Calculated properties

According to DFT-r2SCAN, tetragonal Pt5AgSi(112) (P4/mmm, #123) has a workfunction of 5.33 eV.
According to r2SCAN+rVV10, ScInS3 (P-1) has a calculated bandgap energy of 1.51 eV.